Task: estimate the DFT-PBEsol result for substitutional Co (Ta site) at the 1/2⟨111⟩ dislocation of edge character in cubic tantalum metal in Im-3m (slip vector 1/2⟨111⟩ on (110), line sense along ⟨112⟩, one defect per 8.0 Å of dislocation length).
Answer: shortest interatomic distance to Co in the bulk crystal 2.77 angstrom and Löwdin charge of Co in the bulk 0.42 e

Task: estimate the DFT-r2SCAN result for an extra Co atom in amorphous SiO2 with one OH group per six Si (in the +1 charge state, mean over the most stable site of each cell) (remark: this method missed its lab check; the glass is a bond-switching model).
Answer: shortest interatomic distance from Co 2.02 angstrom

Task: estimate the DFT-r2SCAN result for an extra Co atom in amorphous ZrSiO4 (charge -1, mean over cells' lowest sites) (remark: this method missed its lab check; a learned potential made the glass).
Answer: shortest interatomic distance from Co 1.88 angstrom

Q: What does DFT-r2SCAN give for Co on an interstitial site at the Shockley partial with a 30° angle between Burgers vector and dislocation line in cubic germanium in Fd-3m (Burgers vector 1/6⟨112⟩, line along ⟨110⟩, glide plane (111), core structure: glide set, with its core atoms paired along the line, one defect per 16.1 Å of line)?
A: The d_NN(Co) at the dislocation core, q = +1 is 2.38 angstrom, the Löwdin atomic charge of Co at the dislocation core (defect charge state +1) is 0.75 e, the Hirshfeld-projected atomic moment of cobalt at the dislocation core for defect charge +1 is 1.65 μ_B, the core-centre distance of the minimum-energy site, charge +1 is 1.3 angstrom and the Voronoi excess volume, before segregation, of its most favourable core site at charge +1 is 3.9 %.